DFT results

tetragonal TaO₂ (100)/cubic Au (111) interface; r2SCAN+rVV10; ideal work of separation 0.77 J/m2; minimum interfacial distance 2.58 Å; contact potential across the interface -0.90 eV
cubic CdTe (110)/tetragonal PbTiO₃ (100) interface; r2SCAN+rVV10; ideal work of separation 0.41 J/m2; minimum interfacial distance 2.24 Å; interfacial dipole 0.67 eV